Calculated properties

| crystal | symmetry | system | method | remark | work function [eV] |
|---|---|---|---|---|---|
| Nb$_8$Ni | I4/mmm | (100) slab, d$_{slab}$ = 14.3 Å | HSE | - | 3.58 |
| Zr$_2$Co$_2$Sn | Cmmm | (100) slab, d$_{slab}$ = 7.8 Å | r2SCAN+rVV10 | - | 3.99 |
| Rh3Ni | Pm-3m | (111) surface, 8.6 Å film | HSE | doubtful: the cells may be in different spin or electronic states, so their differences needn't come from the stated change | 4.83 |
| Zr$_6$C$_3$N$_2$ | C2/m | (110) slab, d$_{slab}$ = 14.1 Å | GGA-PBEsol | - | 2.89 |